Simulation summary

Calculations on the reaction BuSH → C4H9S* + H* (by C-H scission; BuSH = butanethiol) on bare C54-TiSi2(001) (1.57 nm² cell, gas at 10 Pa) with transition-state theory on optB88-vdW//r2SCAN+rVV10 (remark: r2SCAN+rVV10 missed its lab check on sticking probabilities; other bonds change too; the slab has a lower form; with estimated vibrations) yield a log10 of the rate constant of the reaction from the adsorbed state in s⁻¹ (250 °C) of 3.6.
With PBEsol (partly with r2SCAN force constants) + T-matrix and Boltzmann transport, we obtain for a Ga_In center in indium mononitride (charge state 0, orientational average) (remark: the same calculation in r2SCAN missed its lab check; the host's gap nearly or wholly closes in this functional) a threshold defect concentration (lowering the lattice thermal conductivity at 300 K by 10%) of 1.2e+19 cm⁻³ and a threshold defect concentration (lowering the lattice thermal conductivity at 300 K by 50%) of 2.6e+20 cm⁻³.
With HSE06, we obtain for a Pt_i center in zirconium(IV) oxide [Pca21] (remark: a lower state may be missing; spin-orbit coupling matters here, and is left out; less sure for a partly filled d or f shell; the host's gap may be too narrow; this method missed its lab check) a transition level above valence band (+4/+2) of 1.80 eV, a transition level below conduction band (+4/+2) of 3.73 eV, a transition level above valence band (+2/0) of 3.13 eV and a transition level below conduction band (+2/0) of 2.40 eV.
Calculations on an adsorbed layer of CH3C on Al-terminated RuAl(100) (simulation cell of 1.07 nm² in the surface plane) with rev-vdW-DF2 yield a work function (7.4 per nm²) of 3.63 eV, a mean Bader charge per adsorbate (7.4 per nm²) of -1.73 e, a work function (8.4 per nm²) of 3.53 eV and a mean Bader charge per adsorbate (8.4 per nm²) of -1.77 e.
Calculations on Si substituting for Ti at the coincidence interface of C54 TiSi2(001) with Si-terminated 3C-SiC(111) (antisite coverage of one per 0.59 nm², surface unit cells matched 3:7, relative rotation 10.7°, 1.6% and 1% strain on SiC, a < b < c setting) with r²SCAN (remark: this method missed its lab check; an idealized interface, with no sites tried inside the SiC) yield a Rice-Wang change in the work of separation per antisite atom (negative if embrittling) (antisite atom on the TiSi2 fracture surface) of -0.74 eV and a change in the work of separation per area (antisite atom on the TiSi2 fracture surface) of -0.20 J/m².
With r2SCAN (VASP), we obtain for Ge substituting for P at the (111) coherent twin boundary in gallium monophosphide [F-43m] (rotational twin, charge state -1) (remark: not checked against measurements; uncertain by about 0.005 eV from the potential step across the fault) a segregation energy (on the site nearest the fault plane, negative if bound, from the side of the polar fault on which the guest's energy is lower) of 0.001 eV and a segregation energy (on the lowest site near the fault, negative if bound, from the side of the polar fault on which the guest's energy is lower) of -0.001 eV.
With HSE06-D3(BJ)//r2SCAN+rVV10, we obtain for the etch step (*Si)3Si• + FNO(g) → (*Si)3SiF + NO(g) (the dangling bond taking F from FNO) on H-terminated Si(111) (one H per surface Si atom) (periodic slab with a lateral area of 1.15 nm²) (remark: not checked against measurements; other bonds change too) a reaction energy (from the separated reactants to the separated products) of -2.98 eV, a reaction energy (from the separated reactants to the adsorbed products, before desorption) of -3.46 eV and a desorption energy of the gaseous product of 0.48 eV.
Calculations on a N_O center in zircon-type hafnium(IV) silicate (charge +3, spin 1, about C1 symmetry, nucleus: O with 1 N at 1.29 Å, 1 Si at 1.77 Å and 1 Hf at 2.68 Å, 1.29 Å from the atom with the most spin) with HSE06 (remark: this charge is never the stable one; a lower, rearranged state exists) yield a net p spin on the atom (in its PAW sphere) of 0.217 electrons.